{"formula": "Pt2Se3Te", "sg": "P3m1", "case": "sheet, 1 layer", "xc": "PBE+D3(BJ)", "remark": "doubtful", "electron affinity [eV]": 4.91}